Crystal & Space group & Method & Volume [Å³/atom] \\
\hline
Hf2TiN3 & P63/mmc & r2SCAN & 11.1 \\
DyRe$_2$Fe$_{10}$ & Immm & r2SCAN & 13.4 \\